Simulation summary

Formula  Symmetry  System  Method  Remark  Result
CoAl (cobalt aluminide)  P3̄m1, no. 164  Sn replacing Al (Sn(Al)) (next to 9 Al and 3 Co), 16.7% Sn substitution  DFT (r2SCAN)  -  density of states within about 0.4 eV of the Fermi level 0.707 states/eV per atom; spin polarisation near the Fermi level -58.76 %; net spin moment of the cell 10.42 μB; largest spin moment on one atom 2.146 μB
InPd  P4/mmm, no. 123  Hg replacing In (Hg(In)), biaxial ε∥ = +1% on (001), 25% Hg  DFT-PBEsol  -  density of states within about 0.4 eV of the Fermi level 0.399 states/eV per atom
Ti2CTe2  I4/mmm  P substituting for Te, 1 in 10  rVV10  -  density of states within about 0.4 eV of the Fermi level 0.636 states/eV per atom
ordered Zr₀.₇₅Ti₁.₂₅N  Amm2, no. 38  neutral N vacancy (V(N)) (next to 4 Ti and 2 Zr), 24 atoms per supercell  DFT-PBE  -  density of states within about 0.4 eV of the Fermi level 0.633 states/eV per atom
Nb₂CAs MAX phase  P6₃/mmc, no. 194  N replacing C (N(C)), 25% N substitution  SCAN  -  density of states within about 0.4 eV of the Fermi level 0.383 states/eV per atom
Au₂Ti  I4/mmm, no. 139  Zr replacing Ti (Zr(Ti)), biaxial ε∥ = -0.8% on (001), 11.1% Zr  DFT-PBEsol  -  density of states within about 0.4 eV of the Fermi level 0.615 states/eV per atom; spin polarisation near the Fermi level 21.46 %; net spin moment of the cell 2.882 μB; largest spin moment on one atom 0.325 μB
Ag₂La  Imma, no. 74  Cd replacing Ag (Cd(Ag)), substituted fraction x = 1/16  DFT-PBE  -  density of states within about 0.4 eV of the Fermi level 0.753 states/eV per atom
ordered ZrS₁.₅Se₀.₅  P3m1, no. 156  As replacing S (As(S)) (site 2 of 3), substituted fraction x = 1/12  r2SCAN+rVV10  doubtful  density of states within about 0.4 eV of the Fermi level 0.263 states/eV per atom
AlAg₄  R3̄m, no. 166  -  DFT-PBEsol  -  density of states within about 0.4 eV of the Fermi level 0.284 states/eV per atom
CoCuAl2  P4/mmm  Ru substituting for Co, 25% Ru  DFT-PBEsol  -  density of states within about 0.4 eV of the Fermi level 0.405 states/eV per atom; spin polarisation near the Fermi level -0.19 %; net spin moment of the cell 0.119 μB; largest spin moment on one atom 0.080 μB
alpha-BiLi  -  Zn replacing Li (Zn(Li)), 25% Zn substitution  rev-vdW-DF2  -  density of states within about 0.4 eV of the Fermi level 0.373 states/eV per atom
ReMoNb₂S₈  Pmm2, no. 25  neutral Nb vacancy (V(Nb)) (site 2 of 2), 24 atoms per supercell  r2SCAN+D3(BJ)  -  density of states within about 0.4 eV of the Fermi level 0.538 states/eV per atom
Zr3C2  R-3c  (0001) surface, 5.4 Å film  vdW-DF-C09  -  density of states within about 0.4 eV of the Fermi level 0.985 states/eV per atom
ZrNb2TaSi8  C222  neutral Si vacancy (next to 3 Nb, 9 Si and 2 Zr), 36-atom cell  rev-vdW-DF2  -  density of states within about 0.4 eV of the Fermi level 0.323 states/eV per atom
rock-salt tantalum monocarbide  Fm3̄m, no. 225  -  optB88-vdW  -  density of states within about 0.4 eV of the Fermi level 0.310 states/eV per atom
CrB-type calcium monosilicide  Cmcm, no. 63  -  SCAN  -  density of states within about 0.4 eV of the Fermi level 0.356 states/eV per atom
A15 GaMo₃  -  -  DFT (LDA)  -  density of states within about 0.4 eV of the Fermi level 0.456 states/eV per atom
ZrW2  I41/amd  neutral W vacancy, under -2.4% of biaxial strain in the (001) plane, 24-atom cell  DFT-PBE  -  density of states within about 0.4 eV of the Fermi level 0.741 states/eV per atom
HfTiS2Se2  P2/m  neutral Ti vacancy, 24-atom cell  PBE+D3(BJ)  -  density of states within about 0.4 eV of the Fermi level 0.445 states/eV per atom
Ti₂CuS₄  I4₁/amd, no. 141  Zr replacing Ti (Zr(Ti)), substituted fraction x = 1/8  DFT-PBEsol  doubtful  density of states within about 0.4 eV of the Fermi level 0.448 states/eV per atom
Mo₃TiS₈  P6̄m2, no. 187  Nb replacing Mo (Nb(Mo)) (site 2 of 2), 16.7% Nb substitution  r2SCAN+rVV10  -  density of states within about 0.4 eV of the Fermi level 0.221 states/eV per atom
ordered Ta₀.₅Nb₀.₅C  R3̄m, no. 166  Cr replacing Nb (Cr(Nb)), substituted fraction x = 1/7  DFT (LDA)  -  density of states within about 0.4 eV of the Fermi level 0.361 states/eV per atom
niccolite (nickel arsenide)  -  (112̄0) slab, film thickness 5.4 Å  vdW-DF-C09  -  density of states within about 0.4 eV of the Fermi level 0.651 states/eV per atom
rock-salt titanium mononitride  -  -  DFT (r2SCAN)  -  density of states within about 0.4 eV of the Fermi level 0.408 states/eV per atom